1. low-density non-crystalline InGaZnO4 (mass density 4.75 g/cm³), H atom (neighbours Ga at 1.56 Å (which has 3 O), Ga at 2.00 Å (4 O); nearest O at 2.25 and 2.50 Å) at interstitial H (charge -1; as H on metal; nearest metals Ga at 1.6 Å, Ga at 2.0 Å, Ga at 2.8 Å, Zn at 3.3 Å and In at 3.4 Å): LAK on r2SCAN geometries (remark: such values missed their lab check, which had only other elements; a learned potential made the glass; usually not the lowest form at this charge) C_Q(²H) 0.096 MHz, electric field gradient asymmetry parameter 0.03